With r²SCAN+rVV10, we obtain for Ac2RhCl (R-3m) a wavelength of the dip in reflectivity of 570 nm and a dip reflectivity R_dip of 29 %.
With r2SCAN meta-GGA, we obtain for lithium iridium oxide (Li₆IrO₆) (R3̄) an energy above the convex hull of 0.0 meV/atom, an E_coh of 4.35 eV atom⁻¹, a ρ of 4.55 g cm⁻³ and a formation energy with SOC of -1.773 eV atom⁻¹.